Simulation summary

1. 4H-SiC (P63mc), vacancy of C next to a vacancy of Si, 4H polytype, charge -3, spin 1/2, on the hexagonal site of C and the quasi-cubic site of Si, about Cs symmetry, nucleus: C with 4 Si at 1.87 to 1.90 Å, 4.82 Å from the atom with the most spin, mean of 2 alike: r2SCAN on HSE06 geometries (remark: in a test radical the isotropic part was over 25% off the all-electron value) isotropic ¹³C hyperfine coupling constant 32.2 MHz, b(¹³C) (where A∥ = a + 2b) 3.15 MHz